Computed values

ScGaN2 (P3m1) was studied in PBE, where its volume equals 13.2 Å³/atom.
Within PBEsol, Sc2InAl2N5 (R-3m) (+1.5% biaxial strain in the (0001) plane) is found to have a hole mass (harmonic mean over directions) of 0.613 m_e, an energy relative to the unstrained cell of 7.105 meV/atom and a mean in-plane stress, positive in tension of 7.397 GPa.
Within PBE+D3(BJ), orthorhombic ordered Hf0.5Zr0.5F4 (C222) is found to have a density of 5.561 g/cm³, a mean distance to the nearest neighbour of 2.123 Å, a lattice constant a of 4.998 Å, a lattice constant b of 10.11 Å, a lattice constant c of 4.986 Å and a mean distance from the F site to its first shell of neighbours of 2.127 Å.
Within PBE, Co2PtSi6 (Immm) is found to have a computed band gap of 0.00 eV.
Within PET-OMAD-S (machine-learned potential), trigonal ordered Si0.5Sn0.5 (P-3m1) is found to have a shear modulus (Hill average) of 22.10 GPa, a Young's modulus (Hill average) of 58.16 GPa, an elastic constant C11 of 71.96 GPa, an elastic constant C12 of 33.84 GPa, an elastic constant C13 of 39.20 GPa and an elastic constant C33 of 119.6 GPa.
Within SCAN, trigonal WSi3C4 (P3m1) is found to have a density of states within about 0.4 eV of the Fermi level of 0.179 states/eV per atom.
Within r2SCAN, cubic Mn3GaP (Pm-3m) (remark: not the ground state) is found to have a net magnetic moment of 2.24 μB/atom.
Within r2SCAN, tetragonal NaLaGe2O6 (I-42m) is found to have a mean electron effective mass of 0.32 m_e.